Task: estimate the PBEsol result for Na4TiSnO6 in C2.
Answer: average nearest-neighbor distance around Ti (CN = 6) 2.000 Å and average nearest-neighbor distance around Sn (CN = 6) 2.098 Å

Task: estimate the r2SCAN result for PdPb2 in I4/mcm.
Answer: near-Fermi-level density of states (DOS, window half-width ≈ 0.4 eV) 0.445 states/eV per atom

Task: estimate the r²SCAN+D3(BJ) result for I at the Se position (site 6 of 7) in triclinic Ta2W2Se7Te in P1, triclinic (1/14 substitution).
Answer: substitution energy E_sub 0.3 eV

Q: What does PBE give for Pb substituting for K in KAlF4 in I-4m2 (1 in 8)?
A: The net magnetic moment of the simulation cell (spin only) is 1 Bohr magnetons and the highest spin moment of any atom is 0.300 Bohr magnetons.

Q: What does PBEsol give for a film, in (10-10) orientation, of ZnO (≈8 Å thick, O → Se substitution at the outermost O sites)?
A: The work function φ is 4.1 eV.

Q: What does PBE give for triclinic In2Ga4ScAlO12 in P1, triclinic (remark: doubtful: it includes the strain energy of another functional's geometry)?
A: The energy relative to the composition-weighted average of InGa2AlO6 and InGa2ScO6 in their Cm forms is 5.586 meV/atom.

Task: estimate the PBE result for Se at the C position in cubic Hf4C3N in Pm-3m, cubic (1/12 substitution) (remark: doubtful: it includes the strain energy of another functional's geometry).
Answer: substitution energy E_sub 2.2 eV

Task: estimate the PBE result for Sn at the Ta position in monoclinic Ta2O5 in C2/m, monoclinic (Sn doping level: 12.5%).
Answer: net magnetic moment of the simulation cell (spin only) 1 Bohr magnetons and highest spin moment of any atom 0.430 Bohr magnetons

Task: estimate the LDA result for neutral C in an interstitial position in fluorite-type LuH2 in Fm-3m, cubic (cell size N_atoms = 24).
Answer: near-Fermi-level density of states (DOS, window half-width ≈ 0.4 eV) 0.129 states/eV per atom

Q: What does r²SCAN+D3(BJ) give for Sb substituting for Mg (site 3 of 3) in CdMg5Te6 in C2 (1 in 15) (remark: doubtful: it includes the strain energy of another functional's geometry)?
A: The substitution energy E_sub is 2.8 eV.

Task: estimate the PBEsol result for a tetragonal HfTiO4(100) slab in I-4m2, tetragonal (5.8 Å thick film).
Answer: calculated minimum direct band gap 2.810 eV

Task: estimate the LDA result for Fe substituting for Mn in MnZnS2 in P4/mmm (1 in 8).
Answer: near-Fermi-level density of states (DOS, window half-width ≈ 0.4 eV) 0.468 states/eV per atom, near-EF spin polarization -39.59 %, net magnetic moment of the simulation cell (spin only) 31.25 Bohr magnetons and highest spin moment of any atom 3.598 Bohr magnetons

Q: What does PBEsol give for a C14 ZrOs2(10-10) slab (4.5 Å thick film)?
A: The work function φ is 4.0 eV.

Task: estimate the LDA result for the (10-10) surface of Zr3CN2 in P-3m1 (5.6 Å film).
Answer: work function φ 3.9 eV

Task: estimate the LDA result for a sheet of HfTaSe4 in C2/m (1 layer).
Answer: work function φ 5.1 eV

Q: What does PBE+D3 give for an ultrathin sheet of monoclinic InAlS3 in Cm, monoclinic (1 ML) (remark: doubtful: it includes the strain energy of another functional's geometry)?
A: The enthalpy of formation is -0.8 eV atom⁻¹.

Q: What does PBEsol give for rhombohedral HfZrCN in R3m, rhombohedral?
A: The near-Fermi-level density of states (DOS, window half-width ≈ 0.2 eV) is 0.237 states/eV per atom and the ⟨vF⟩ is 8.512 10⁵ m/s.

Q: What does rev-vdW-DF2 give for S at the Se position (site 1 of 4) in orthorhombic NbW2MoSe8 in Pmm2, orthorhombic (1/16 substitution) (remark: doubtful: it includes the strain energy of another functional's geometry)?
A: The substitution energy E_sub is -0.7 eV.

Task: estimate the PBE+D3(BJ) result for an ultrathin sheet of epsilon-GaTe in P-6m2, hexagonal (1 ML).
Answer: energy of cleavage 0.3 J/m^2

Task: estimate the SCAN result for a tetragonal AgReO4(001) slab in I41/a, tetragonal (5.7 Å thick film).
Answer: ionization potential 7.3 eV

Task: estimate the PET-OMat-S (machine-learned potential) result for neutral H in an interstitial position in cubic PtHg4 in Im-3m, cubic (mercury-rich, 25 atoms/cell).
Answer: E_form 0.7 eV

Q: What does GLLB-SC give for the (110) surface of ZrPtSi in F-43m (10.8 Å film)?
A: The calculated energy band gap is 0.3 eV.

Task: estimate the r2SCAN result for a neutral Hf-on-In antisite in Hf2InC MAX phase in P63/mmc, hexagonal (relative to the pure elements, supercell of 32 atoms).
Answer: E_form 1.7 eV

Task: estimate the HSE06 result for a neutral Te vacancy defect in rhombohedral Sn2SeTe in R-3m, rhombohedral (cell size N_atoms = 28) (remark: doubtful).
Answer: net magnetic moment of the simulation cell (spin only) 0.000 Bohr magnetons